DFT results

According to r2SCAN meta-GGA, phi-In$_{2}$Ag (remark: doubtful) has a density of electronic states g(E) within roughly 0.4 eV on either side of the Fermi level of 0.379 states/eV per atom.